DFT results

Q: What does r2SCAN give for orthorhombic CaNi2Cu3 (Cmmm)?
A: The ratio of the second-largest to the largest principal plasma energy is 0.81, the solar absorptance α_s (flat surface) is 38 %, the T_vis (daylight, 10 nm thick film) is 22 %, the −Re(ε)/Im(ε) at a wavelength of 633 nm is 0.30, the power reflection coefficient at 633 nm is 61 % and the variation of reflectance R with polarisation at 633 nm is 10 points.

Task: estimate the r2SCAN result for rhombohedral Sr2Cu15Zn2 (R-3m).
Answer: ratio of the second-largest to the largest principal plasma energy 0.82, solar absorptance α_s (flat surface) 24 %, T_vis (daylight, 200 nm thick film) 0.00 %, −Re(ε)/Im(ε) at a wavelength of 555 nm 0.81, power reflection coefficient at 555 nm 63 % and variation of reflectance R with polarisation at 555 nm 1 points